First-principles data

formula	space group	case	method	remark	overall reaction energy per atom removed [eV]
β-ZrF₄ (1̄11) facet	-	reaction Zr* + 4 F* + CH4(g) → Zr vacancy + ZrF3(CH3)(g) + HF(g) at a top Zr atom (originally bonded to 6 F), 1.80 nm² cell	rev-vdW-DF2//r2SCAN+rVV10	r2SCAN+rVV10 missed its lab check on which materials etch	4.35
crystalline ZnF₂	P42/mnm	etch reaction ZnF2(s) + 2 CH4(g) → Zn(CH3)2(g) + 2 HF(g)	rev-vdW-DF2//r2SCAN+rVV10	only r2SCAN+rVV10 has a lab check's verdict	3.85
crystalline FeCl₂	C2/m	etch reaction FeCl2(s) + 2 PMe3(g) → FeCl2(PMe3)2(g)	RPBE//r2SCAN+rVV10	only r2SCAN+rVV10 has a lab check's verdict	-1.17
crystalline HfF₄	C2/c	etch reaction HfF4(s) + 3 CH3OH(g) → HfF(OCH3)3(g) + 3 HF(g)	ωB97M-V//r2SCAN+rVV10	only r2SCAN+rVV10 has a lab check's verdict	4.01
amorphous HfO2 with 6.7 F per nm²	-	reaction Hf* + 4 F* + 3 Hacac(g) → Hf vacancy + HfF(acac)3(g) + 3 HF(g) at a top Hf atom (originally bonded to 5 F and 1 O), 1.19 nm² cell	ωB97M-V//r2SCAN+rVV10	r2SCAN+rVV10 missed its lab check on which materials etch; one patch of a glass that a learned potential made; the surface is metastable, as it has a lower form	3.93
fluorinated In₂O₃(111) surface of the bixbyite phase at a F coverage of 3.4 nm⁻²	-	reaction In* + 3 F* + 2 SiCl4(g) → In vacancy + InFCl2(g) + 2 SiFCl3(g) at a top In atom (originally bonded to 3 O and 3 F), 1.78 nm² cell	ωB97M-V//r2SCAN+rVV10	r2SCAN+rVV10 missed its lab check on which materials etch	4.32
fluorinated α-Al2O3(0001), with 15.3 F per nm²	-	reaction Al* + 3 F* + 2 CH4(g) → Al vacancy + AlF(CH3)2(g) + 2 HF(g) at a top Al atom (originally bonded to 3 O and 3 F), 1.37 nm² cell	ωB97M-V//r2SCAN+rVV10	r2SCAN+rVV10 missed its lab check on which materials etch	8.34
(112̄0)-oriented α-AlF₃	-	reaction Al* + 3 F* + 3 SiCl4(g) → Al vacancy + AlCl3(g) + 3 SiFCl3(g) at a top Al atom (originally bonded to 5 F), 1.39 nm² cell	r2SCAN+rVV10	this method missed its lab check on which materials etch	3.32
amorphous HfF₄	-	reaction Hf* + 4 F* + 2 HCl(g) → Hf vacancy + HfF2Cl2(g) + 2 HF(g) at a top Hf atom (originally bonded to 6 F), 1.39 nm² cell	ωB97M-V//r2SCAN+rVV10	r2SCAN+rVV10 missed its lab check on which materials etch; one site of one small amorphous model	3.42
fluorinated β-Ga2O3(010), with 11.6 F per nm²	-	reaction Ga* + 3 F* + 2 HI(g) → Ga vacancy + GaFI2(g) + 2 HF(g) at a top Ga atom (originally bonded to 3 F and 2 O), 1.37 nm² cell	r2SCAN+rVV10	this method missed its lab check on which materials etch; the surface is metastable, as it has a lower form	3.76
GaF₃(011̄2) (6-fold coordinated site)	-	reaction Ga* + 3 F* + HCl(g) → Ga vacancy + GaF2Cl(g) + HF(g) at a top Ga atom (originally bonded to 6 F), 2.01 nm² cell	ωB97M-V//r2SCAN+rVV10	r2SCAN+rVV10 missed its lab check on which materials etch	3.96
crystalline MgCl₂	R-3m	etch reaction MgCl2(s) + NH3(g) → MgCl(NH2)(g) + HCl(g)	r2SCAN+rVV10	-	4.22
bulk LaF3	P-3c1	etch reaction LaF3(s) + H2(g) → LaHF2(g) + HF(g)	r2SCAN+rVV10	-	7.08
crystalline InF₃	R-3c	etch reaction InF3(s) + 2 Hacac(g) → InF(acac)2(g) + 2 HF(g)	r2SCAN+rVV10	-	2.32
(111) BaF₂ surface	-	reaction Ba* + 2 F* + 2 PEt3(g) → Ba vacancy + BaF2(PEt3)2(g) at a top Ba atom (originally bonded to 7 F), 1.48 nm² cell	ωB97M-V//r2SCAN+rVV10	not checked against measurements	4.88
(001) CuCl₂ surface	-	reaction Cu* + 2 Cl* + CO(g) → Cu vacancy + CuCl2(CO)(g) at a top Cu atom (originally bonded to 4 Cl), 1.67 nm² cell	r2SCAN+rVV10	not checked against measurements; a lower magnetic state may exist	2.77